Within r²SCAN with semicore states, an O atom (bonded to 2 In and 1 Ga at 1.87 to 2.24 Å) in InGaZnO$_4$ (amorphous) (sample 3, generated by quenching, no defect introduced) (remark: such values missed their lab check; a learned potential made the glass) is found to have a quadrupole coupling C_Q of ¹⁷O of 5.89 MHz.